Computed values

| compound | space group | case | method | frequency ω at which the normalized cumulative κL of 100 nm grains reaches 50% [cm-1] | frequency ω at which the normalized cumulative κL of 100 nm grains reaches 90% [cm-1] |
|---|---|---|---|---|---|
| RhSbS4 | C2/m | at 600 K | r2SCAN+rVV10 | 91 | 157 |
| NdTeCl | P4/nmm | at 600 K | r2SCAN+rVV10 | 75 | 198 |
| monoclinic LiErO2 | - | at 300 K | r²SCAN | 73 | 283 |
| MnSO4 (manganous sulfate) | Pmn2_1 | at 300 K | r2SCAN+U | 78 | 186 |
| Zn2Fe(PO4)2 | P-1 | at 300 K | r2SCAN+U | 65 | 200 |
| Y3MoO6 | R-3 | at 300 K | r2SCAN+U | 92 | 207 |
| SrGe2P2 | R-3m | at 300 K | r2SCAN+rVV10 | 82 | 128 |
| Y3Au3Bi4 | I-43d | at 300 K | r2SCAN+rVV10 | 28 | 77 |
| NiFeGaO4 | Imma | at 600 K | r2SCAN+U | 102 | 274 |
| Ba2B2O5 (barium pyroborate) | P2_1/c | at 300 K | r²SCAN | 40 | 108 |
| Tl2Mn3Cl8 | C2/m | at 300 K | r2SCAN+U+rVV10 | 27 | 128 |
| triclinic niobium trisulphide | - | at 300 K | r2SCAN+rVV10 | 89 | 155 |
| BaSi7P10 | P1 | at 600 K | r²SCAN | 87 | 225 |
| ZnInAlTe4 | I-4 | at 300 K | r2SCAN+rVV10 | 37 | 67 |
| SrCaVF6 | P-31c | at 300 K | r2SCAN+U | 52 | 150 |
| Sr3Ga2Sb4 | C2/c | at 300 K | r2SCAN+rVV10 | 39 | 103 |
| Zn3MnS4 | P3m1 | at 300 K | r²SCAN | 70 | 138 |
| Al2Si4O10(O2) | P-1 | at 600 K | r2SCAN+rVV10 | 135 | 353 |
| Y2GeO5 | P21/c | at 600 K | r²SCAN | 68 | 217 |
| Na8SnP4 | Fd-3m | at 300 K | r²SCAN | 40 | 143 |
| Sr2YAlS5 | Cmc2_1 | at 600 K | r²SCAN | 62 | 208 |
| AgZnMn4Se8 | F-43m | at 300 K | r²SCAN | 40 | 108 |
| BaV2(P2O7)2 | P-1 | at 300 K | r2SCAN+U | 97 | 314 |
| Y(CN2)F | P2_1/m | at 600 K | r²SCAN | 89 | 257 |